FeIr₃ in #221; DFT (PBE) (remark: not the ground state; without LO-TO splitting); highest Γ-point phonon frequency: 174 cm^-1